Simulation summary

La3Cu4Ge4 in Immm, #71 by DFT (r2SCAN) → magnetic moment 0.00 μ_B/atom
RbPd2Ge2 in I4/mmm, (001) surface by DFT (r2SCAN) → vacuum work function 1.21 eV